First-principles data

We ran HSE06 hybrid DFT on V_In in indium gallium zinc oxide [P2/m, monoclinic] (Ga and Zn ordered in rows, charge 0, spin 1/2, on the In site with 6 O at a mean 2.19 Å, about C1 symmetry, nucleus: O with 1 Ga at 1.87 Å and 2 Zn at 1.95 to 1.97 Å, 3.55 Å from the atom with the most spin) (remark: the state is in doubt) and found that its net p spin on the atom (in its PAW sphere) is 0.011 electrons.
When Sb_Si in α-quartz silicon(IV) oxide (charge 0, spin 1/2, about C1 symmetry, nucleus: O with 1 Si at 1.61 Å and 1 Sb at 1.91 Å, 1.91 Å from the atom with the most spin) is calculated with HSE06 hybrid DFT, the net p spin on the atom (in its PAW sphere) is 0.014 electrons.
We ran HSE06 hybrid DFT on Y_Si in beta-trisilicon tetranitride (charge 0, spin 1/2, about Cs symmetry, nucleus: N with 3 Si at 1.71 to 1.74 Å, 2.71 Å from the atom with the most spin, mean of 2 alike) and found that its net p spin on the atom (in its PAW sphere) is 0.021 electrons.
When P on Hf's site in monoclinic HfO2 [P21/c] (charge 0, spin 1/2, about C1 symmetry, nucleus: O with 3 Hf at 2.08 to 2.14 Å, 2.8 Å from the atom with the most spin) is calculated with HSE06 hybrid DFT (remark: this charge is never the stable one), the net p spin on the atom (in its PAW sphere) is 0.032 electrons.